r2SCAN, from the optical spectrum gives Ga7N6 in R3m a Drude plasma energy ħω_p of 3.05 eV. r2SCAN, from the optical spectrum predicts that CaY3O2N2 in C2/m has a Drude plasma energy ħω_p of 4.34 eV. r2SCAN, from the optical spectrum predicts that Sr4TiTa3O12 in P4/mmm (wavelength: 633, thickness: 10) has a Drude plasma energy ħω_p of 3.23 eV. r2SCAN, from the optical spectrum gives Mg2AlSiB4 in P-6m2 a Drude plasma energy ħω_p of 6.50 eV. r2SCAN+rVV10, from the optical spectrum predicts that Ba2MnTe6 in Amm2 (wavelength: 633, thickness: 10) has a Drude plasma energy ħω_p of 5.61 eV. r2SCAN+rVV10, from the optical spectrum predicts that Ba3La2Ge2Se4 in R3m has a Drude plasma energy ħω_p of 2.56 eV. r2SCAN+rVV10, from the optical spectrum gives PrNdTe2 in P-3m1 a Drude plasma energy ħω_p of 3.36 eV. r2SCAN, from the optical spectrum predicts that Cs6O in I4/mmm has a Drude plasma energy ħω_p of 1.93 eV.